Crystal, Symmetry, Case, expt., Functional, WF [eV]
Zr2Se3, C2/m, (10-1) surface, -, r2SCAN+rVV10, 4.04
(11-26) Fe6Co surface, "R-3m, No. 166", -, -, r2SCAN, 3.92
(111) Pd2Ge surface, "I4/mmm, No. 139", -, -, r2SCAN, 4.69
(102) ThCr2Si2C surface, "P4/mmm, No. 123", -, -, PBEsol, 4.00
(11-20) Ti5CuBi3 surface, "P63/mcm, No. 193", -, -, r2SCAN, 4.00
(221) L12 Fe3Pt surface, "Pm-3m, No. 221", -, -, r2SCAN, 4.54
(112) Gd2Co2Zn surface, "Immm, No. 71", -, -, r2SCAN, 3.22
(110) Sc4TaRu5 surface, "P4/mmm, No. 123", -, -, r2SCAN, 4.15
(210) V3Zn surface, "Pm-3n, No. 223", -, -, r2SCAN, 4.22
(231) Fe4Ge surface, "I4/m, No. 87", -, -, r2SCAN, 4.40
TiW7, R-3m, (0001) surface, -, r2SCAN+rVV10, 3.75
(001) Zr2PtSi2 surface, "C2/m, No. 12", -, -, r2SCAN, 4.67
(10-12) Y10In3Bi3 surface, "P-62m, No. 189", -, -, PBEsol, 3.54
(211) cubic Laves phase ScNi2 surface, -, ISPIN = 1, -, r2SCAN, 3.92
(100) Sc6Co2In surface, "Immm, No. 71", -, -, r2SCAN, 2.86
Zr2Si, I4/mcm, (112) surface, -, r2SCAN, 3.29
(111) A15 Ta3Au surface, -, -, -, r2SCAN, 4.07
(10-14) Fe7GaAl4 surface, "P-3m1, No. 164", -, -, r2SCAN, 4.64
(331) Mn3Ru surface, "Fm-3m, No. 225", -, -, r2SCAN, 4.19
(10-11) dimolybdenum carbide surface, "P-31m, No. 162", -, Mo2C (phase not stated): work function = 4.74 eV, r2SCAN, 3.69
(101) ScPdSi surface, "Pnma, No. 62", -, -, r2SCAN, 3.45
(01-18) Y4NiS3 surface, "R-3m, No. 166", -, -, r2SCAN, 2.76
(210) V3BO6 surface, "Pnma, No. 62", -, -, r2SCAN, 4.38
Ca5Ga2As6, Pbam, (041) surface, -, r2SCAN+rVV10, 4.16
eta-Mn3N2, I4/mmm, (112) surface, -, r2SCAN, 3.85
(310) Th5Ge4S surface, "I4/m, No. 87", -, -, r2SCAN, 3.43
(201) Hf4ZrC4 surface, "C2/m, No. 12", -, -, r2SCAN, 3.35
(201) Y2Ga surface, "Pnma, No. 62", -, -, r2SCAN+rVV10, 3.09
(110) trinickel silicide surface, "Pm-3n, No. 223", ISPIN = 1, -, r2SCAN, 4.78
(101) Fe2Ir surface, "I4/mmm, No. 139", -, -, r2SCAN, 4.19
Ta3Si2, P4/mbm, (111) surface, -, r2SCAN+rVV10, 4.59
(0001) 1T-titanium diselenide surface, "P-3m1, No. 164", -, -, r2SCAN, 5.52